DFT results

Task: estimate the r2SCAN result for the (112) surface of FePd₆Au (space group P4/mmm, No. 123) (remark: on (112), with the saddle 0.71 eV below the gas).
Answer: r²SCAN barrier height E_b for dissociative chemisorption of gaseous H₂S 0.00 eV

Task: estimate the the study of a molecule's splitting in DFT (r2SCAN, on a path from the gas that only a learned potential relaxed) result for the (001) surface of Ca₃CePt₄ (space group Pm, No. 6) (remark: on the Ca side of (001)).
Answer: r²SCAN barrier height E_b for dissociative chemisorption of gaseous H₂S 0.00 eV

Task: estimate the the study of a molecule's splitting in DFT (r2SCAN, on a path from the gas that only a learned potential relaxed) result for the (111) surface of L12 Pt₃In (space group Pm3̄m, No. 221) (remark: on (111)).
Answer: r²SCAN barrier height E_b for dissociative chemisorption of gaseous H₂S 0.00 eV